Relaxed structures from a DFT study of Si substituting for Cu at the metastable form of the coincidence interface of Al-terminated θ-CuAl2(001) with N-terminated WC-type TaN(0001)

They can include metastable forms and reference structures, such as a clean host or a free molecule. Learned potentials proposed many of the starting structures, and made any amorphous part.

A periodic cell (Al70Cu34N60SiTa45), relaxed in r2SCAN with the first 48 atoms held:
210
Lattice="6.0007 6.0007 0 -12.0015 6.0007 0 1.5466 -1.2578 23.6513" pbc="T T T"
Al -7.892 7.924 0.047
Al -6.105 5.568 0.12
Cu -2.652 1.959 0.206
Cu -4.352 3.866 0.343
Cu -5.018 10.538 0.312
Cu 1.978 3.51 0.372
Ta -8.828 6.54 19.531
Ta 0.406 1.334 19.592
Ta -2.414 2.139 19.618
Ta -5.202 2.934 19.637
Ta 2.379 3.336 19.554
Ta -8.042 3.743 19.617
Ta -0.398 4.147 19.63
Ta 4.409 5.306 19.619
Ta -6.038 5.78 19.596
Ta 1.585 6.112 19.632
Ta -4.007 7.711 19.58
Ta -6.847 8.548 19.637
Ta -4.772 10.523 19.595
Ta -3.206 4.921 19.688
Ta -1.187 6.921 19.667
N 3.502 2.132 20.94
N -4.922 4.561 20.943
N -5.625 7.399 20.919
N 1.612 0.13 20.959
N -1.195 0.928 21.035
N -3.982 1.686 20.997
N 0.813 2.938 20.982
N -1.954 3.702 20.976
N 5.672 4.163 21.024
N 2.797 4.888 21.023
N -7.68 5.395 20.961
N 0.007 5.747 20.972
N -2.795 6.582 20.977
N -3.623 9.255 21.001
N -0.79 8.56 21.191
Al 0.096 -0.261 22.008
Al -0.747 2.615 22.022
Al -6.528 4.344 21.976
Al 3.145 6.457 22.017
Al -2.45 8.074 22.05
Al -5.279 8.895 21.996
Al 3.174 0.556 22.096
Al 2.391 3.307 22.133
Cu -4.434 6.116 22.146
Al 0.831 8.003 22.429
Cu -2.296 4.646 22.769
Al 0.194 5.395 22.819
Cu -0.27 2.601 0.211
Cu 0.587 7.704 0.609
Cu 4.34 4.413 0.691
Cu -1.972 4.696 0.663
Cu -8.523 5.187 0.702
Cu -5.378 7.99 0.729
Al -10.374 6.835 1.01
Al 2.294 5.928 1.405
Al -3.903 6.056 1.703
Al -3.265 8.957 1.652
Al -1.077 0.748 1.799
Al 0.141 4.274 2.101
Al -1.289 6.978 2.057
Al -3.086 2.77 2.321
Al -5.924 3.827 2.253
Al -7.151 6.747 2.299
Al -8.879 8.755 2.393
Al -5.959 9.907 2.415
Cu 0.825 1.946 3.022
Cu -8.089 4.632 3.118
Cu -2.114 4.875 3.134
Cu 3.925 4.883 3.184
Cu 0.864 7.623 3.15
Cu -5.069 7.72 3.182
Al -9.221 6.742 4.245
Al -1.169 2.757 4.329
Al 5.932 5.81 4.396
Al -3.076 6.839 4.405
Al 2.912 6.807 4.415
Al -4.14 9.825 4.388
Al -4.211 3.812 4.486
Al 1.805 3.908 4.483
Al -6.064 5.681 4.493
Al -0.086 5.752 4.529
Al -7.235 8.675 4.523
Al -1.161 8.695 4.479
Cu -8.178 4.816 5.522
Cu -2.138 4.801 5.536
Cu 0.833 1.794 5.576
Cu 3.902 4.802 5.641
Cu -5.127 7.81 5.561
Cu 0.877 7.754 5.678
Al -1.19 0.871 6.721
Al 2.886 2.69 6.689
Al -3.05 2.8 6.682
Al -0.083 3.785 6.681
Al -4.195 5.729 6.692
Al -10.207 5.839 6.701
Al -3.136 8.805 6.747
Al -6.178 3.835 6.771
Al -7.169 6.846 6.78
Al -1.223 6.842 6.801
Al -6.209 9.802 6.806
Al 1.959 5.642 6.856
Cu -2.058 4.729 7.977
Cu -8.246 4.811 7.963
Cu -5.087 7.834 7.998
Al 1.005 7.785 8.231
Cu -4.332 4.075 8.694
Al 0.315 1.379 9.013
Cu -2.332 1.9 8.959
Al 4.277 5.316 8.973
Al -8.895 6.879 9.012
Al -4.934 10.597 8.954
Al 2.254 3.45 9.108
Al -6.149 5.778 9.089
Al -3.342 6.487 9.115
Cu -6.726 3.22 9.205
Cu -7.018 8.755 9.182
Si -0.291 4.044 9.289
Cu -0.882 6.575 9.323
Cu -3.206 8.953 9.28
Cu 1.742 5.858 9.359
Al 3.994 3.734 11.249
Al -9.213 4.911 11.184
Al 5.943 5.773 11.231
Al -7.222 6.959 11.22
Al -2.277 8.028 11.236
Al -5.193 8.935 11.177
Al 1.954 1.737 11.266
Al -0.905 2.556 11.265
Al -6.341 4.139 11.339
Al -1.607 5.281 11.313
Al 3.142 6.595 11.255
Al 0.48 7.299 11.251
Al 1.217 4.535 11.353
Al -4.43 6.052 11.361
N -1.225 0.933 12.337
N -7.635 5.321 12.301
N -10.419 6.121 12.319
N -5.6 7.355 12.294
N -8.411 8.125 12.333
N -3.604 9.323 12.34
N -6.4 10.136 12.318
N 0.786 2.918 12.351
N -1.95 3.744 12.393
N -4.866 4.577 12.427
N 2.822 4.911 12.374
N 0.005 5.709 12.388
N -2.79 6.52 12.373
N 1.975 7.662 12.399
N -0.782 8.502 12.357
Ta 0.381 1.329 13.809
Ta -2.431 2.145 13.78
Ta -5.191 2.926 13.79
Ta 2.398 3.32 13.819
Ta -0.404 4.123 13.837
Ta -3.211 4.91 13.796
Ta 4.392 5.333 13.815
Ta -6.024 5.74 13.815
Ta 1.597 6.119 13.838
Ta -8.817 6.524 13.791
Ta -1.2 6.921 13.839
Ta -4.004 7.735 13.806
Ta -6.805 8.535 13.794
Ta -2.014 9.724 13.803
Ta -4.811 10.53 13.792
N 1.585 0.127 15.231
N -1.218 0.935 15.244
N 3.593 2.129 15.231
N 5.593 4.131 15.237
N -4.815 4.533 15.244
N -7.619 5.326 15.238
N -5.61 7.34 15.241
N -3.61 9.331 15.237
N -4.013 1.734 15.251
N 0.788 2.925 15.252
N -2.017 3.732 15.252
N 2.798 4.929 15.256
N -0.014 5.734 15.277
N -2.811 6.526 15.257
N -0.806 8.533 15.253
Ta 0.386 1.327 16.697
Ta -2.411 2.131 16.712
Ta -5.21 2.931 16.719
Ta 2.392 3.33 16.695
Ta -8.004 3.723 16.705
Ta -0.412 4.131 16.723
Ta -3.21 4.928 16.727
Ta 4.396 5.331 16.708
Ta -6.008 5.73 16.703
Ta 1.593 6.133 16.724
Ta -8.81 6.526 16.679
Ta -1.206 6.93 16.733
Ta -4.005 7.723 16.703
Ta -6.807 8.532 16.699
Ta -4.808 10.526 16.695
N 1.579 0.132 18.108
N -1.212 0.93 18.132
N 3.588 2.138 18.105
N 0.785 2.928 18.12
N 5.593 4.132 18.136
N 2.8 4.937 18.133
N -7.616 5.332 18.119
N -5.625 7.346 18.12
N -3.607 9.329 18.124
N -4.013 1.738 18.154
N -2.018 3.736 18.16
N -4.813 4.536 18.159
N -0.011 5.739 18.158
N -2.802 6.516 18.16
N -0.808 8.538 18.157

A periodic cell (Al70Cu34N60SiTa45), relaxed in r2SCAN with the first 48 atoms held:
210
Lattice="6.0007 6.0007 0 -12.0015 6.0007 0 1.5466 -1.2578 23.6513" pbc="T T T"
Al -7.892 7.924 0.047
Al -6.105 5.568 0.12
Cu -2.652 1.959 0.206
Cu -4.352 3.866 0.343
Cu -5.018 10.538 0.312
Cu 1.978 3.51 0.372
Ta -8.828 6.54 19.531
Ta 0.406 1.334 19.592
Ta -2.414 2.139 19.618
Ta -5.202 2.934 19.637
Ta 2.379 3.336 19.554
Ta -8.042 3.743 19.617
Ta -0.398 4.147 19.63
Ta 4.409 5.306 19.619
Ta -6.038 5.78 19.596
Ta 1.585 6.112 19.632
Ta -4.007 7.711 19.58
Ta -6.847 8.548 19.637
Ta -4.772 10.523 19.595
Ta -3.206 4.921 19.688
Ta -1.187 6.921 19.667
N 3.502 2.132 20.94
N -4.922 4.561 20.943
N -5.625 7.399 20.919
N 1.612 0.13 20.959
N -1.195 0.928 21.035
N -3.982 1.686 20.997
N 0.813 2.938 20.982
N -1.954 3.702 20.976
N 5.672 4.163 21.024
N 2.797 4.888 21.023
N -7.68 5.395 20.961
N 0.007 5.747 20.972
N -2.795 6.582 20.977
N -3.623 9.255 21.001
N -0.79 8.56 21.191
Al 0.096 -0.261 22.008
Al -0.747 2.615 22.022
Al -6.528 4.344 21.976
Al 3.145 6.457 22.017
Al -2.45 8.074 22.05
Al -5.279 8.895 21.996
Al 3.174 0.556 22.096
Al 2.391 3.307 22.133
Cu -4.434 6.116 22.146
Al 0.831 8.003 22.429
Cu -2.296 4.646 22.769
Al 0.194 5.395 22.819
Cu -0.268 2.597 0.224
Cu 0.589 7.697 0.605
Cu 4.336 4.405 0.688
Cu -1.963 4.685 0.662
Cu -8.525 5.173 0.696
Cu -5.375 7.982 0.728
Al -10.371 6.829 1.005
Al 2.296 5.924 1.408
Al -3.252 8.934 1.647
Al -3.907 6.034 1.705
Al -1.072 0.72 1.781
Al -1.29 6.943 2.04
Al 0.152 4.264 2.124
Al -5.924 3.796 2.24
Al -3.094 2.751 2.319
Al -7.162 6.743 2.294
Al -8.888 8.744 2.4
Al -5.964 9.88 2.408
Cu 0.819 1.921 3.025
Cu -8.08 4.613 3.109
Cu -2.116 4.849 3.124
Cu 0.858 7.577 3.136
Cu 3.923 4.86 3.178
Cu -5.067 7.703 3.176
Al -9.221 6.706 4.237
Al -1.155 2.737 4.348
Al 5.94 5.772 4.383
Al -3.081 6.802 4.396
Al 2.917 6.763 4.398
Al -4.128 9.801 4.37
Al -4.225 3.799 4.468
Al 1.788 3.86 4.518
Al -6.062 5.67 4.471
Al -0.1 5.7 4.54
Al -7.222 8.639 4.522
Al -1.166 8.666 4.457
Cu -8.166 4.787 5.516
Cu -2.152 4.757 5.526
Cu 0.845 1.743 5.567
Cu 3.912 4.754 5.63
Cu 0.87 7.706 5.63
Cu -5.106 7.791 5.559
Al -3.025 2.717 6.599
Al -1.17 0.805 6.726
Al 2.913 2.623 6.685
Al -6.145 3.815 6.741
Al -4.195 5.708 6.71
Al -10.177 5.806 6.712
Al -3.123 8.801 6.747
Al -0.142 3.645 6.821
Al -7.123 6.81 6.783
Al -1.275 6.775 6.778
Al -6.189 9.779 6.808
Al 1.965 5.54 6.855
Cu -2.134 4.697 7.986
Cu -8.164 4.8 7.958
Cu -5.066 7.824 8.006
Al 0.965 7.669 8.095
Si -4.207 3.917 8.848
Al 0.324 1.431 8.98
Cu -2.317 2.029 8.955
Al 4.295 5.349 8.985
Al -8.878 6.871 9.007
Al -4.92 10.579 8.964
Al 2.251 3.464 9.085
Al -6.095 5.784 9.099
Al -3.328 6.522 9.12
Cu -6.589 3.223 9.206
Cu -7.014 8.781 9.185
Cu -0.258 3.954 9.32
Cu 1.811 5.89 9.348
Cu -0.881 6.583 9.31
Cu -3.127 8.986 9.286
Al -9.223 4.91 11.196
Al 5.952 5.775 11.223
Al -7.217 6.966 11.225
Al -2.273 8.02 11.244
Al -5.192 8.948 11.182
Al 1.958 1.743 11.268
Al -0.892 2.588 11.26
Al 3.991 3.741 11.252
Al 1.177 4.535 11.312
Al -1.566 5.248 11.27
Al 3.141 6.598 11.268
Al 0.484 7.297 11.252
Al -6.358 4.157 11.363
Al -4.43 6.063 11.374
N 1.585 0.125 12.319
N -1.22 0.944 12.322
N 5.6 4.142 12.32
N -7.638 5.331 12.305
N -5.601 7.362 12.299
N -8.409 8.128 12.332
N 0.799 2.918 12.363
N -1.95 3.751 12.406
N -4.864 4.58 12.428
N 2.811 4.912 12.36
N 0.007 5.72 12.396
N -2.786 6.516 12.365
N 1.975 7.671 12.401
N -0.785 8.511 12.358
N -3.61 9.331 12.354
Ta 0.382 1.333 13.808
Ta -2.428 2.151 13.78
Ta -5.19 2.931 13.791
Ta 2.398 3.325 13.819
Ta -8.016 3.728 13.808
Ta -0.401 4.128 13.838
Ta -3.208 4.914 13.794
Ta 4.391 5.338 13.809
Ta -6.023 5.745 13.82
Ta 1.598 6.123 13.836
Ta -8.816 6.529 13.794
Ta -1.2 6.925 13.837
Ta -4.004 7.739 13.808
Ta -6.804 8.54 13.796
Ta -4.812 10.535 13.797
N 1.585 0.131 15.233
N -1.218 0.939 15.243
N 3.594 2.133 15.233
N 5.591 4.136 15.238
N -4.813 4.536 15.246
N -7.619 5.329 15.241
N -5.609 7.344 15.243
N -3.611 9.334 15.241
N -4.012 1.737 15.251
N 0.79 2.928 15.252
N -2.016 3.736 15.253
N 2.798 4.933 15.254
N -0.013 5.739 15.276
N -2.81 6.529 15.256
N -0.806 8.536 15.254
Ta 0.386 1.33 16.696
Ta -2.41 2.133 16.711
Ta -5.209 2.933 16.719
Ta 2.393 3.333 16.695
Ta -8.003 3.725 16.707
Ta -0.412 4.133 16.723
Ta -3.209 4.931 16.727
Ta 4.395 5.334 16.707
Ta -6.008 5.732 16.705
Ta 1.593 6.136 16.723
Ta -8.81 6.529 16.68
Ta -1.206 6.932 16.732
Ta -4.005 7.725 16.704
Ta -6.807 8.534 16.7
Ta -4.808 10.529 16.696
N 1.579 0.134 18.109
N -1.212 0.931 18.132
N 3.588 2.14 18.106
N 0.785 2.93 18.121
N 5.592 4.134 18.136
N 2.8 4.938 18.133
N -7.616 5.333 18.12
N -5.625 7.348 18.12
N -3.607 9.33 18.125
N -4.013 1.74 18.154
N -2.018 3.737 18.16
N -4.813 4.537 18.16
N -0.011 5.74 18.158
N -2.801 6.517 18.16
N -0.808 8.539 18.157

A periodic cell (Al70Cu34N60SiTa45), relaxed in r2SCAN with the first 48 atoms held:
210
Lattice="6.0007 6.0007 0 -12.0015 6.0007 0 1.5466 -1.2578 23.6513" pbc="T T T"
Al -7.892 7.924 0.047
Al -6.105 5.568 0.12
Cu -2.652 1.959 0.206
Cu -4.352 3.866 0.343
Cu -5.018 10.538 0.312
Cu 1.978 3.51 0.372
Ta -8.828 6.54 19.531
Ta 0.406 1.334 19.592
Ta -2.414 2.139 19.618
Ta -5.202 2.934 19.637
Ta 2.379 3.336 19.554
Ta -8.042 3.743 19.617
Ta -0.398 4.147 19.63
Ta 4.409 5.306 19.619
Ta -6.038 5.78 19.596
Ta 1.585 6.112 19.632
Ta -4.007 7.711 19.58
Ta -6.847 8.548 19.637
Ta -4.772 10.523 19.595
Ta -3.206 4.921 19.688
Ta -1.187 6.921 19.667
N 3.502 2.132 20.94
N -4.922 4.561 20.943
N -5.625 7.399 20.919
N 1.612 0.13 20.959
N -1.195 0.928 21.035
N -3.982 1.686 20.997
N 0.813 2.938 20.982
N -1.954 3.702 20.976
N 5.672 4.163 21.024
N 2.797 4.888 21.023
N -7.68 5.395 20.961
N 0.007 5.747 20.972
N -2.795 6.582 20.977
N -3.623 9.255 21.001
N -0.79 8.56 21.191
Al 0.096 -0.261 22.008
Al -0.747 2.615 22.022
Al -6.528 4.344 21.976
Al 3.145 6.457 22.017
Al -2.45 8.074 22.05
Al -5.279 8.895 21.996
Al 3.174 0.556 22.096
Al 2.391 3.307 22.133
Cu -4.434 6.116 22.146
Al 0.831 8.003 22.429
Cu -2.296 4.646 22.769
Al 0.194 5.395 22.819
Cu -0.27 2.603 0.233
Cu 0.59 7.698 0.608
Cu 4.338 4.402 0.695
Cu -1.964 4.692 0.669
Cu -8.528 5.188 0.701
Cu -5.387 7.988 0.735
Al -10.376 6.835 1.022
Al 2.3 5.921 1.404
Al -3.264 8.949 1.649
Al -3.902 6.052 1.702
Al -1.073 0.721 1.784
Al 0.16 4.28 2.133
Al -1.287 6.962 2.052
Al -5.941 3.801 2.234
Al -3.086 2.758 2.325
Al -7.166 6.753 2.301
Al -8.899 8.76 2.41
Al -5.963 9.897 2.417
Cu 0.81 1.929 3.05
Cu -8.09 4.626 3.115
Cu -2.116 4.867 3.134
Cu 3.926 4.872 3.197
Cu 0.861 7.603 3.153
Cu -5.07 7.71 3.181
Al -9.228 6.725 4.248
Al -1.167 2.755 4.364
Al 5.936 5.792 4.409
Al -3.083 6.831 4.411
Al 2.915 6.791 4.394
Al -4.133 9.806 4.381
Al -4.242 3.825 4.452
Al 1.79 3.89 4.541
Al -6.083 5.683 4.488
Al -7.234 8.66 4.526
Al -1.161 8.69 4.48
Al -0.092 5.731 4.552
Cu -8.183 4.803 5.527
Cu -2.152 4.782 5.532
Cu 0.827 1.777 5.602
Cu -5.125 7.799 5.567
Cu 3.905 4.797 5.658
Cu 0.872 7.737 5.678
Al -3.064 2.775 6.596
Al 2.917 2.654 6.701
Al -4.206 5.719 6.699
Al -10.198 5.82 6.708
Al -1.176 0.845 6.79
Al -0.095 3.729 6.814
Al -6.183 3.828 6.773
Al -7.154 6.82 6.792
Al -1.242 6.804 6.812
Al -3.14 8.795 6.755
Al -6.194 9.787 6.801
Al 1.957 5.625 6.871
Cu -2.101 4.737 7.978
Cu -8.24 4.797 7.971
Cu -5.101 7.831 8.014
Al 0.972 7.75 8.214
Cu -4.331 4.025 8.7
Al 0.375 1.389 8.973
Si -2.351 2.462 9.008
Al 4.261 5.312 8.956
Al -8.874 6.868 9.023
Al -4.93 10.58 8.958
Al 2.237 3.432 9.101
Al -6.129 5.747 9.095
Al -3.357 6.482 9.116
Cu -6.721 3.208 9.214
Cu -7.047 8.789 9.17
Cu -0.268 3.939 9.33
Cu 1.729 5.831 9.345
Cu -0.907 6.597 9.322
Cu -3.199 8.941 9.283
Al -9.208 4.904 11.181
Al 5.948 5.771 11.205
Al -7.211 6.95 11.217
Al 0.479 7.29 11.247
Al -2.262 8.007 11.23
Al -5.189 8.936 11.17
Al 1.973 1.728 11.274
Al -0.851 2.589 11.294
Al 3.989 3.724 11.251
Al -6.34 4.139 11.346
Al 1.18 4.524 11.323
Al -1.573 5.247 11.268
Al 3.126 6.568 11.252
Al -4.423 6.054 11.37
N -1.229 0.944 12.298
N -7.632 5.32 12.305
N -10.418 6.119 12.315
N -5.598 7.355 12.293
N -8.405 8.12 12.335
N -3.604 9.324 12.34
N -6.401 10.139 12.307
N 0.809 2.911 12.37
N -1.947 3.746 12.404
N -4.862 4.575 12.428
N 2.812 4.902 12.361
N 0.008 5.713 12.397
N -2.783 6.512 12.368
N 1.979 7.662 12.389
N -0.78 8.503 12.359
Ta 0.384 1.327 13.806
Ta -2.429 2.146 13.775
Ta -5.188 2.925 13.788
Ta 2.402 3.319 13.822
Ta -0.4 4.124 13.841
Ta -3.206 4.91 13.794
Ta 4.392 5.335 13.802
Ta -6.021 5.739 13.816
Ta 1.6 6.119 13.833
Ta -8.814 6.522 13.791
Ta -1.198 6.92 13.836
Ta -4.002 7.735 13.802
Ta -6.802 8.535 13.792
Ta -2.012 9.723 13.802
Ta -4.81 10.53 13.788
N 1.586 0.126 15.229
N -1.218 0.935 15.239
N -4.01 1.733 15.248
N 3.597 2.128 15.231
N 5.593 4.133 15.232
N -4.812 4.533 15.244
N -7.618 5.325 15.238
N -5.608 7.34 15.239
N -3.609 9.331 15.236
N 0.791 2.923 15.252
N -2.015 3.731 15.252
N 2.801 4.929 15.252
N -0.011 5.735 15.276
N -2.809 6.526 15.255
N -0.804 8.532 15.252
Ta 0.387 1.327 16.695
Ta -2.41 2.131 16.709
Ta -5.208 2.931 16.718
Ta 2.394 3.33 16.695
Ta -8.003 3.723 16.705
Ta -0.411 4.13 16.723
Ta -3.209 4.928 16.726
Ta 4.397 5.332 16.704
Ta -6.007 5.73 16.703
Ta 1.594 6.133 16.722
Ta -8.809 6.526 16.679
Ta -1.205 6.93 16.732
Ta -4.004 7.723 16.701
Ta -6.805 8.532 16.698
Ta -4.807 10.526 16.693
N 1.58 0.132 18.108
N -1.211 0.929 18.131
N 3.589 2.138 18.105
N 0.786 2.928 18.12
N 5.593 4.132 18.134
N 2.801 4.937 18.132
N -7.615 5.332 18.118
N -5.625 7.346 18.119
N -3.606 9.329 18.123
N -4.013 1.738 18.153
N -2.018 3.735 18.16
N -4.813 4.535 18.159
N -0.01 5.739 18.158
N -2.801 6.516 18.16
N -0.807 8.538 18.156

A slab (Al70Cu34N60SiTa45), relaxed in r2SCAN with the first 48 atoms held:
210
Lattice="6.0007 6.0007 0 -12.0015 6.0007 0 0 0 35.68" pbc="T T F"
Ta 0.406 1.334 13.439
Ta 2.379 3.336 13.401
Ta -6.038 5.78 13.444
Ta -8.828 6.54 13.379
Ta -4.007 7.711 13.428
Ta -4.772 10.523 13.443
Ta -2.414 2.139 13.466
Ta -5.202 2.934 13.484
Ta -0.398 4.147 13.478
Ta -3.206 4.921 13.535
Ta 4.409 5.306 13.467
Ta 1.585 6.112 13.48
Ta -1.187 6.921 13.515
Ta -6.847 8.548 13.485
Ta -2.041 9.744 13.464
N 0.813 2.938 14.83
N -1.954 3.702 14.824
N -4.922 4.561 14.791
N -7.68 5.395 14.809
N 0.007 5.747 14.82
N -10.389 6.131 14.807
N -2.795 6.582 14.825
N -5.625 7.399 14.766
N 2.019 7.687 14.844
N -8.499 8.133 14.788
N -3.623 9.255 14.849
N -1.195 0.928 14.883
N 2.797 4.888 14.87
N -6.329 10.164 14.871
N -0.79 8.56 15.039
Al -6.528 4.344 15.823
Al -5.279 8.895 15.844
Al -0.747 2.615 15.869
Al 3.145 6.457 15.865
Al -8.827 6.557 15.943
Al -2.45 8.074 15.897
Al -5.905 11.74 15.856
Al 2.391 3.307 15.981
Cu -4.434 6.116 15.994
Al 0.831 8.003 16.276
Cu -2.296 4.646 16.617
Al 0.194 5.395 16.667
Al -6.345 6.666 17.546
Al -4.558 4.31 17.619
Cu -1.106 0.701 17.705
Cu -2.805 2.608 17.842
Cu -3.472 9.281 17.811
Cu -8.476 8.254 17.87
N -1.285 1.008 6.515
N 0.716 3.008 6.51
N -2.081 3.806 6.535
N -4.876 4.602 6.535
N 2.718 5.011 6.513
N -7.678 5.402 6.508
N -0.08 5.806 6.534
N -10.485 6.207 6.499
N -2.877 6.602 6.536
N -5.68 7.405 6.512
N 1.92 7.806 6.534
N -8.482 8.209 6.498
N -0.877 8.601 6.533
N -3.679 9.405 6.512
N -6.485 10.209 6.506
Ta 0.368 1.355 7.565
Ta -2.43 2.154 7.592
Ta -5.227 2.952 7.6
Ta 2.369 3.357 7.561
Ta -0.429 4.154 7.59
Ta -3.226 4.952 7.605
Ta 4.369 5.357 7.573
Ta -6.029 5.753 7.578
Ta 1.571 6.155 7.591
Ta -8.831 6.555 7.553
Ta -1.226 6.951 7.603
Ta -4.029 7.754 7.578
Ta -6.83 8.556 7.566
Ta -2.028 9.753 7.578
Ta -4.831 10.555 7.564
N -1.212 0.933 9.141
N 0.786 2.935 9.135
N 2.791 4.938 9.14
N -7.603 5.324 9.136
N -10.412 6.129 9.124
N -5.606 7.33 9.14
N -8.407 8.135 9.124
N -3.603 9.326 9.14
N -6.409 10.132 9.134
N -2.01 3.733 9.162
N -4.803 4.528 9.163
N -0.008 5.734 9.161
N -2.801 6.525 9.165
N 1.991 7.733 9.161
N -0.803 8.526 9.162
Ta 0.388 1.331 10.541
Ta 2.391 3.334 10.535
Ta -8.81 6.53 10.524
Ta -6.809 8.534 10.546
Ta -4.809 10.529 10.542
Ta -2.409 2.132 10.571
Ta -5.208 2.931 10.581
Ta -0.411 4.133 10.568
Ta -3.208 4.929 10.588
Ta 4.394 5.333 10.554
Ta -6.007 5.731 10.555
Ta 1.593 6.134 10.57
Ta -1.205 6.93 10.585
Ta -4.005 7.725 10.554
Ta -2.004 9.727 10.557
N -1.21 0.93 11.994
N 0.785 2.931 11.978
N -2.016 3.737 12.025
N -4.814 4.538 12.027
N 2.799 4.939 11.992
N -7.615 5.333 11.98
N -0.01 5.74 12.019
N -10.423 6.135 11.968
N -2.799 6.518 12.026
N -5.626 7.348 11.982
N 1.987 7.739 12.019
N -8.414 8.142 11.964
N -0.809 8.538 12.023
N -3.607 9.33 11.986
N -6.409 10.135 11.997
Cu 1.288 1.324 17.729
Cu 2.141 6.444 18.114
Cu -0.426 3.435 18.161
Cu -6.972 3.895 18.207
Cu -3.823 6.726 18.239
Cu -6.109 9.14 18.193
Al -8.813 5.566 18.481
Al 3.838 4.663 18.906
Al -2.378 4.793 19.228
Al -1.723 7.686 19.203
Al -5.528 11.458 19.288
Al 0.26 5.686 19.54
Al 1.683 3.026 19.611
Al -1.593 1.491 19.82
Al -4.397 2.554 19.759
Al -5.594 5.473 19.807
Al -7.327 7.483 19.896
Al -4.419 8.612 19.918
Cu -9.633 6.68 20.482
Cu -0.599 3.605 20.614
Cu -6.545 3.361 20.657
Cu 2.376 6.357 20.686
Cu -3.53 6.457 20.74
Cu -6.539 9.603 20.696
Al -7.654 5.449 21.711
Al 0.352 1.471 21.779
Al 4.41 5.509 21.913
Al -1.543 5.575 21.928
Al -2.583 8.547 21.929
Al -4.51 10.515 21.876
Al -2.707 2.513 21.996
Al -4.492 4.411 21.996
Al 1.402 4.485 22.022
Al -5.657 7.388 22.04
Al 0.394 7.421 22.013
Al -8.696 8.625 21.979
Cu -0.649 3.532 23.019
Cu -9.613 6.5 23.045
Cu -6.571 3.514 23.094
Cu -3.576 6.53 23.175
Cu -6.607 9.491 23.162
Cu 2.392 6.424 23.26
Al -5.731 11.624 24.044
Al 1.305 2.462 24.104
Al -8.536 4.566 24.139
Al -7.547 7.353 24.14
Al -1.6 1.582 24.206
Al -4.505 8.68 24.214
Al -4.603 2.568 24.336
Al -2.624 4.512 24.273
Al -5.565 5.505 24.28
Al 0.271 5.547 24.337
Al -1.598 7.555 24.304
Al 3.39 4.273 24.446
Cu -0.579 3.538 25.508
Cu -6.604 3.563 25.605
Cu -3.656 6.663 25.669
Al 2.47 6.47 25.793
Al -9.714 6.387 25.899
Cu -0.098 1.064 26.093
Cu -2.853 2.841 26.146
Cu 1.606 2.879 26.469
Al -7.042 5.857 26.547
Al -3.068 9.609 26.536
Al -6.343 10.637 26.522
Si -5.42 8.17 26.591
Al -7.966 8.414 26.564
Cu -1.508 7.569 26.796
Al -4.611 4.579 26.894
Al -1.963 5.103 26.99
Cu 0.565 5.266 26.987
Cu 3.193 4.608 27.086
Cu 0.952 8.025 27.081
Al -0.452 2.93 27.949
Al -3.596 7.266 28.198
Al -6.865 3.467 28.277
Al -8.829 5.673 28.531
Al -11.493 6.439 28.518
Al 2.214 6.302 28.622
Al -3.071 2.867 28.67
Al -4.794 9.703 28.743
Al 2.525 2.533 28.803
Al -0.586 6.521 28.902
Al -6.792 7.749 28.968
Al -7.415 10.496 29.112
Al -5.513 5.486 29.347
Al -2.838 5.241 29.727
